formula  case  theory  remark  mean bond length ⟨r⟩ of the stretching bonds [Å]  Cartesian interatomic force constant along the bond [eV/Å²]
OH-terminated α-cristobalite SiO2(101) with 4.9 single Si-OH groups per nm²  band of the antisymmetric C-H stretch of CH2 bonded to C and O (the higher in wavenumber of 2 such; one mode per cell) at the reacting site after the step O-HfCl3* + glycol → O-HfCl2(OCH2CH2OH)* + HCl (earlier: HfCl4 binds at O-H and loses Cl as HCl), 1.6 nm² cell  r2SCAN+rVV10  the product may have lower forms  1.094  29.9